Calculated properties

O4 Pu1 Sr1 (R-3m), (11-20)-oriented surface, film thickness 5.8 Å by HSE06 (remark: doubtful) → CBM depth below vacuum 3.9 eV
Co3 Ge4 La2 Ru1 (P-4m2), neutral Ge vacancy defect (next to 2 Co and 2 Ru), 30-site supercell by GGA-PBEsol → density of states N(E) averaged over approximately EF ± 0.4 eV 0.768 states/eV per atom, spin polarisation of the electronic states near the Fermi level 7.72 %, largest local spin magnetic moment μ_spin 0.410 μ_B
hexagonal TaB2 by optB88-vdW → density of states N(E) averaged over approximately EF ± 0.4 eV 0.327 states/eV per atom
Ba3CaRu2O9 (P63/mmc) by GGA-PBEsol (remark: not the ground state) → heat of formation -2.2 eV per atom